Calculated properties

Within PBEsol ΔSCF on r2SCAN+rVV10 geometries, a surface Mo atom (bonded to 10 Mo, and to Ta of the adsorbate; level with the adsorbate-free surface's top heavy atom) beside intact adsorbed Ta(NtBu)(NEt2)3 on bare Mo(110) surface (coverage 0.65 per nm²) (remark: its lab check passed, but had no case like this) is found to have a Mo 3d5/2 BE (vs. EF, one-point calibration to experiment) of 227.56 eV and an EB(Mo 3d5/2) − EB(substrate Mo 3d5/2) of -0.33 eV.
A Mo atom (bonded to O and 4 Cl) of intact adsorbed MoOCl4 on bare Ge(100) p(2×2) surface with tilted dimers (coverage 0.78 per nm²) was studied in PBEsol ΔSCF on r2SCAN+rVV10 geometries (remark: its lab check passed, but had no case like this; its calibration, in a metal, may not carry over; at best metastable, as a reacted form is lower; less sure, as electrons probably drifted into a level that the hole pulls down; less sure for a transition metal in a compound), where its Mo 3d5/2 core ionization energy (relative to the vacuum level of the surface with no adsorbate, calibrated using one experimental peak) equals 234.73 eV.
Within RPBE ΔSCF on r2SCAN+rVV10 geometries, a Mo atom (in C6MoO5; bonded to 6 C) of reacted Mo(CO)6 (split into C6MoO5 (on Si and Ti) and O (on Si and Ti)) on TiSi2(001) (Strukturbericht C54, clean surface) (coverage 0.64 per nm²) (remark: its lab check passed, but had no case like this; the thin slab distorts; the surface is metastable, as it has a lower form; its calibration, in a metal, may not carry over; other products may be lower; less sure for a transition metal in a compound) is found to have a Mo 3d5/2 BE (vs. EF, one-point calibration to experiment) of 228.24 eV.
Within PBEsol ΔSCF on r2SCAN+rVV10 geometries, a Mo atom (in Cl2Mo; bonded to 2 Cl, and to 4 Co of the surface) of the adsorbed product of the step MoCl3* → MoCl2* + Cl* (earlier: MoCl5 dissociates at its bond to Cl, then the fragment gives Cl to the face) on bare Co(0001) surface (coverage 1.19 per nm²) (remark: its lab check passed, but had no case like this; its calibration, in a metal, may not carry over; the product may have lower forms; about the mean of a spin-split line; less sure for a transition metal in a compound) is found to have a Mo 3d5/2 BE (vs. EF, one-point calibration to experiment) of 228.12 eV.
Within HSE06 ΔSCF on r2SCAN+rVV10 geometries, a Mo atom (bonded to 2 O and 2 Cl, and to O of the surface) of intact adsorbed MoO2Cl2 on hydroxyl-covered MgO(111) bearing 13.1 bridge-bonded OH per nm² (coverage 1.09 per nm²) (remark: its lab check passed, but had no case like this; its calibration, in a metal, may not carry over; a bond of the surface opens; less sure, as electrons probably drifted into a level that the hole pulls down; functionals disagree widely; less sure for a transition metal in a compound) is found to have a Mo 3d5/2 core ionization energy (relative to the vacuum level of the surface with no adsorbate, calibrated using one experimental peak) of 236.07 eV.
A Mo atom (in F5Mo; bonded to 5 F, and to O of the surface) of reacted MoF6 (split into F5MoO (with O from the slab, on La) and F (on La)) on clean hexagonal La2O3(0001) (coverage 0.83 per nm²) was studied in HSE06 ΔSCF on r2SCAN+rVV10 geometries (remark: its lab check passed, but had no case like this; its calibration, in a metal, may not carry over; other products may be lower; a little less sure, as it converged slowly; functionals disagree widely; less sure for a transition metal in a compound), where its Mo 3d5/2 core ionization energy (relative to the vacuum level of the surface with no adsorbate, calibrated using one experimental peak) equals 238.99 eV.